Compound & Space group & Case & Functional & Remark & Result \\
\hline
W5Si3 & I4/mcm & W vacancy, the 16k W site & r2SCAN meta-GGA & - & relaxation volume (192-site supercell) -3.8 Å³; distance from the vacant site to the nearest Si atom 2.36 Å \\
gaseous Y(MeCp)2⁻ & - & singlet, anion of: bis(methylcyclopentadienyl)yttrium & r2SCAN-D4//ωB97X-D3(BJ) & - & electronic energy of the triplet relative to the singlet 0.01 eV \\
amorphous SiO2 with 4.1 OH per nm² & - & band of the bend of OH bonded to Si (mixed with the motion of the slab's own bonds; Si-O stretch of OH bonded to Si; the 3rd highest in wavenumber of 4 such; one mode per cell) at the reacting site before the step O-H* + SiMe2(NMe2)2 → O-SiMe(NMe2)2* + CH4, 1.5 nm² cell & rev-vdW-DF2 & such values missed their lab check in r2SCAN+rVV10; one small patch, and a learned potential made the glass; less sure, as it couples to atoms that were held & harmonic wavenumber 851 cm-1 \\
Si(111) with one F on each top Si atom & - & etch step (*Si)3SiF + Cl(g) → (*Si)2SiClF + *Si• (Cl• breaking the Si-Si back bond), simulation cell with a 1.15 nm² cross-section parallel to the surface & r2SCAN+rVV10 & its electronic state is in doubt; the saddle may be that of another motion & zero-point correction to the activation barrier (from an intermediate) -0.02 eV \\
amorphous In-Zn-O with In:Zn = 1:1 & - & In atom (with a share of the trapped electrons; neighbours O at 2.09, 2.10, 2.14 and 2.19 Å; nearest metal In at 2.95 Å; 3.92 Å from the defect) at interstitial H (charge -1; as a hydroxyl; nearest metals In at 2.6 Å, In at 2.6 Å, Zn at 2.7 Å, In at 2.7 Å and In at 2.9 Å) & r2SCAN ΔSCF & not checked against measurements; a learned potential made the glass; it may ionize in a larger cell; metals trap two of the electrons, and in HSE06 such forms are almost never as stable as charge +1; without the cell's charged background, about 0.2 eV higher per unit of positive charge & core-level In 3d binding-energy shift (relative to its element's mean in the defect-free film) -0.03 eV \\
dissociation of adsorbed CH2NH into CHNH* and H* on Si-terminated C54 TiSi2(111) & - & - & r2SCAN+rVV10//rev-vdW-DF2 & the same calculation in rev-vdW-DF2 missed its lab check & activation barrier from the adsorbed reactant 0.90 eV; energy of the transition state relative to the gas-phase reactant -1.04 eV \\
amorphous InGaZnO4 cooled from the melt at 270 K/ps & - & O atom (of a hydroxyl; neighbours In at 2.16 Å (which has 6 O), In at 2.25 Å (6 O), Zn at 2.26 Å (5 O), Zn at 2.45 Å (5 O); H at 0.969 Å; 0.97 Å from the defect) at interstitial H (charge +1; as a hydroxyl; nearest metals In at 2.5 Å, Zn at 2.5 Å, Zn at 2.7 Å, Zn at 2.7 Å and In at 2.7 Å) & LAK on r2SCAN geometries & such values missed their lab check; a learned potential made the glass & quadrupole coupling C_Q of ¹⁷O -6.41 MHz; field-gradient asymmetry η 0.34 \\
Al(CH3CH(CH2)CH3)Br2(ads) on gamma-TiAl(110) (Al-terminated) & - & - & optB88-vdW//rev-vdW-DF2 & the same calculation in rev-vdW-DF2 missed its lab check on binding energies & harmonic free energy of adsorption at 10 Pa (200 °C) -0.59 eV; harmonic free energy of adsorption at 10 Pa (300 °C) -0.31 eV; harmonic free energy of adsorption at 10 Pa (400 °C) -0.03 eV \\
the reaction MoOCl4* → MoCl4* + O* on Mo(321) precovered with 10.8 H per nm² & - & 1.11 nm² cell & rev-vdW-DF2 & this method missed its lab check on clean surfaces' barriers; the barrier may be too high, as the path starts above the reactants' lowest state; the layer rearranges into a higher form than its reference, and a lower one may exist; the clean surface's value is doubtful; further bonds break past the saddle & energy of the transition state less that on the clean surface, both relative to the gas 1.76 eV \\
cubic BAs & F-43m & interstitial H, in its lowest form at each charge & HSE06 hybrid DFT & not checked against measurements & transition level above the valence band top at a hydrostatic volume change of -1.5% (+1/0) 0.649 eV; transition level above the valence band top at a hydrostatic volume change of +1.5% (+1/0) 0.621 eV; transition level above the valence band top at -2% biaxial strain in the (001) plane in the most favourable orientation (+1/0) 0.556 eV; transition level above the valence band top at +2% biaxial strain in the (001) plane in the most favourable orientation (+1/0) 0.409 eV; transition level above the valence band top at -1% strain under uniaxial stress along [110] in the most favourable orientation (+1/0) 0.548 eV; transition level above the valence band top at +1% strain under uniaxial stress along [110] in the most favourable orientation (+1/0) 0.558 eV \\
gas-phase dissociative electron attachment e⁻ + Re(O)Me → ReO⁻ + CH3 & - & - & CCSD(T)//ωB97X-D3(BJ) & not checked against measurements; some of this molecule's thresholds have a large triples correction & thermochemical threshold energy at 0 K 1.67 eV \\
aqueous conversion of [Zn(C2H3O2)(OH)(H2O)3] (trigonal bipyramidal, singlet, ligand bound by 1 carboxyl O) to [Zn(C2H3O2)(OH)(H2O)] (tetrahedral, singlet, ligand bound by 2 carboxyl O) & - & balanced by liquid water; ligand, in any protonation state: acetate & PBE0-D3(BJ)/SMD//B3LYP-D4 with no outer waters & not checked against measurements & standard Gibbs energy change at 25 °C 3.8 kJ/mol \\
wurtzite GaN with Nd on 16.7% of the cation sites & - & stress-free, one quasi-random Ga40Nd8N48 cell & r2SCAN+rVV10 & - & volume per cation site 25.04 Å³; c/a ratio 1.605; mean internal parameter u 0.3806 \\
P21/c monoclinic phase of Hf0.5Zr0.5O2 with Ca dopants on 6.25% of cation sites and Nb co-dopants on 12.5% & - & fully relaxed, single Hf13Zr13Nb4Ca2O64 SQS & r2SCAN meta-GGA & - & mean static permittivity (at fixed strain) 20.3; lowest principal static permittivity (at fixed strain) 16.4; middle principal static permittivity (at fixed strain) 21.2; highest principal static permittivity (at fixed strain) 23.2 \\
β-Si3N4(0001) with mixed NH2 (6.0 per nm²) and NH (6.0 per nm²) termination & - & reaction N-H* + SiH2Cl2 → N-SiH2Cl* + HCl (first ligand exchange), cell cross-section 1.50 nm² parallel to the surface & transition-state theory on rev-vdW-DF2//r2SCAN+rVV10 & r2SCAN+rVV10 missed its lab check on barriers; the products lie above the transition state; the saddle may be that of another motion & log10 of the rate of crossing the barrier in s⁻¹ (from the gas at 1 Torr, per free site, 100 °C) 1.3; log10 of the rate of crossing the barrier in s⁻¹ (from the gas at 1 Torr, per free site, 200 °C) 1.0; log10 of the rate of crossing the barrier in s⁻¹ (from the gas at 1 Torr, per free site, 300 °C) 0.8; log10 of the rate of crossing the barrier in s⁻¹ (from the gas at 1 Torr, per free site, 400 °C) 0.7; log10 of the rate constant of crossing the barrier in s⁻¹ (from the adsorbed state, 100 °C) 8.7; log10 of the rate constant of crossing the barrier in s⁻¹ (from the adsorbed state, 200 °C) 9.5 \\
gas-phase dissociative ionization e⁻ + GeH2(SMe2) → GeH2⁺ (as loosely held pieces) + Me2S + 2 e⁻ & - & - & B2GP-PLYP-D3(BJ)//ωB97X-D3(BJ) & not checked against measurements & thermochemical threshold energy at 0 K 9.77 eV \\
polar orthorhombic (Pca21) HfO2 with Pb on 3.12% of the cation sites and compensating vacancies on 1.56% of the O sites & - & stress-free, one quasi-random Hf31PbO63 cell, single domain, axis 1 the long one and 3 along the polarization as counted from fluorite & r2SCAN+rVV10 & not checked against measurements & elastic constant C11 390 GPa; elastic constant C22 386 GPa; elastic constant C33 385 GPa; elastic constant C23 124 GPa; elastic constant C13 111 GPa; elastic constant C12 144 GPa \\
intermetallic RuAl & #221 & under (110)[1-11] shear, all other stress components relaxed & RPBE & past the first instability in r2SCAN & true shear stress (at 21% shear strain) 15.4 GPa; true shear stress (at 24.5% shear strain) 16.1 GPa; true shear stress (at 26.2% shear strain) 15.9 GPa; true shear stress (at 28% shear strain) 14.9 GPa \\
HfZrO4 (hafnium zirconium oxide) & #7 & aluminum–hydrogen defect pair (Al(Hf)–H(i)), polar orthorhombic phase, Hf and Zr in alternate (001) planes, charge -2, C1 symmetry, local vibrational mode: the highest of 3 & r2SCAN meta-GGA & - & share of the mode's kinetic energy (on the defect's H) 0.98 \\
wurtzite GaN & #186 & magnesium–vacancy defect pair (Mg(Ga)–Va(Ga)), charge -1, spin 3/2, about C1 symmetry, nucleus: N with 2 Ga at 1.89 Å and 1 Mg at 2.01 Å, with the most spin & HSE06 hybrid DFT & - & isotropic ¹⁴N hyperfine coupling a 11.0 MHz; axial ¹⁴N hyperfine coupling b (A∥ = a + 2b) 12.5 MHz; quadrupole coupling eQVzz/h of ¹⁴N 4.86 MHz; field-gradient asymmetry η 0.56; net spin on the atom (in its Voronoi cell) 0.848 electrons; net s spin on the atom (in its PAW sphere) 0.022 electrons \\
amorphous HfO2 with 6.7 OH per nm² & - & H2O adsorbed on a full inhibitor layer of benzenethiol (bound by PhSH + OH* → C6H5S* + H2O; 4.2 per nm²), 1.19 nm² cell & HSE06-D3(BJ)//r2SCAN+rVV10 & r2SCAN+rVV10 missed its lab check on layers' densities and losses; one patch of a glass that a learned potential made & molecular adsorption energy (negative if bound) -0.99 eV \\
anatase TiO2(001) with a terminal hydroxyl coverage of 4.7 OH/nm² & - & reaction O-H* + HfCl4 → O-HfCl3* + HCl (first ligand exchange), cell cross-section 1.28 nm² parallel to the surface & r2SCAN+rVV10 & - & Bader charge of the reacting H atom at the transition state 0.53 e; Bader charge of the reacting Hf atom at the transition state 2.54 e; Bader charge of the reacting Cl atom at the transition state -0.62 e \\
Ag substituting for one Al atom in the top layer of Al/Ni-terminated NiAl(110) & - & - & BEEF-vdW on rescaled rev-vdW-DF2 geometries & the same calculation in rev-vdW-DF2 missed its lab check on pure metals & substitution energy (Ag taken from solid Ag, Al returned to solid Al) 1.21 eV; segregation energy (from the like site 4.2 Å deep, negative if this site is favored) -0.59 eV \\
Si dangling bond (three C back bonds) near the interface of SiO2 with the polar faces of 4H-SiC & - & 0.8 Å into the 4H-SiC from interface 1, the Si face, (0001), of 4H-SiC against SiO2, total charge 0, reaction: Si• + HCl → Si-Cl + H & HSE06 hybrid DFT & one path at one site in one model; the released atom ends up bonded, not free; an end point may not be fully relaxed; not checked against measurements & reverse barrier 2.42 eV \\
gas-phase reaction Ti(NMe2)4(PH3) → Ti(NMe2)4 + PH3 & - & - & r2SCAN-D4//PBE0-D3(BJ) & not checked against measurements; a ligand is only loosely held & bond dissociation enthalpy at 298 K 9.4 kJ/mol \\
CH3CH2CH3 adsorbed on Si-terminated Mo5Si3(110) & - & - & r2SCAN+rVV10//rev-vdW-DF2 & the same calculation in rev-vdW-DF2 missed its lab check on binding energies & harmonic free energy of adsorption at 10 Pa (200 °C) 0.72 eV; harmonic free energy of adsorption at 10 Pa (300 °C) 0.93 eV; harmonic free energy of adsorption at 10 Pa (400 °C) 1.13 eV \\
an isolated pair of neutral Sn and Ir atoms & - & lowest electronic state found, head-on collision, by centre-of-mass energy & scalar-relativistic CCSD(T) & not checked against measurements; lacks spin-orbit coupling, which matters here & distance of closest approach (at 1 eV) 1.908 Å; distance of closest approach (at 3 eV) 1.850 Å; distance of closest approach (at 10 eV) 1.711 Å; distance of closest approach (at 30 eV) 1.513 Å; distance of closest approach (at 100 eV) 1.254 Å; distance of closest approach (at 300 eV) 1.004 Å \\
bare W(110) slab & - & HfI4 adsorbed on a full inhibitor layer of 3-hexyne (bound by hexyne → C6H9* + ½ H2; 3.4 per nm²), cell footprint 1.48 nm² & r2SCAN+rVV10 & not checked against measurements & molecular adsorption energy (negative if bound) -0.60 eV \\
intermetallic Cs5Cd2Tl11 & #38 & r²SCAN meta-GGA geometry, axes labelled b, c, a from longest to shortest & r2SCAN+SOC & - & product ρλ of resistivity and mean free path (constant mean free path, along a) 48.5 ×10⁻¹⁶ Ω m²; product ρλ of resistivity and mean free path (constant mean free path, along b) 439 ×10⁻¹⁶ Ω m²; product ρλ of resistivity and mean free path (constant mean free path, along c) 720 ×10⁻¹⁶ Ω m²; product ρλ of resistivity and mean free path (constant mean free path, from the conductivity's mean over directions) 124 ×10⁻¹⁶ Ω m² \\
Rh & #225 & pair of oxygen interstitials, supercell, N_sites = 108 & PBEsol on rescaled r2SCAN geometries & not checked against measurements; the interaction reaches far, so further shells and periodic images may matter; only an order of magnitude, with no vibrational entropy & log10 of the equilibrium pairing constant (the pairs' concentration over the product of the lone atoms', all per host atom, in dilute solution at 100 °C) 4.0; log10 of the equilibrium pairing constant (the pairs' concentration over the product of the lone atoms', all per host atom, in dilute solution at 400 °C) 2.2 \\
bare Ru(0001) & - & N atom (bonded to 2 C and Hf, and to Ru of the surface; one of 3 alike) of intact adsorbed Hf(NMe2)4, coverage 0.99 per nm² & PBEsol ΔSCF on r2SCAN+rVV10 geometries & not checked against measurements & core-level N 1s binding-energy shift (relative to N bonded to 2 C and Hf in gaseous Hf(NMe2)4, after adding the adsorbate-free surface's work function) 0.87 eV \\
Pca2₁ Hf0.5Zr0.5O2 with 6.25% Ca on cation sites, compensated by vacancies on 3.12% of O sites & - & (001) layer strained biaxially by +2%, random alloy modelled by a single Hf15Zr15Ca2O62 SQS, no domain walls, long axis as 1 and polarization direction as 3, fluorite taken as the nonpolar reference & r2SCAN+rVV10 & not checked against measurements & elastic constant C11 261 GPa; elastic constant C22 345 GPa; elastic constant C33 342 GPa; elastic constant C23 107 GPa; elastic constant C13 82 GPa; elastic constant C12 82 GPa \\